DFT results

r2SCAN meta-GGA run on amorphous Ta2O5 layer between (001)-oriented TiN electrodes with an added O coverage of 5.2 nm⁻², interface ID: 1 (remark: one small model of the interface) finished: areal density of electrode–oxide N-Ta bonds = 0.9 per nm², average N-Ta bond length across the metal gate/oxide interface = 2.81 Å, areal density of electrode–oxide Ti-O bonds = 11.2 per nm², average Ti-O bond length across the metal gate/oxide interface = 1.88 Å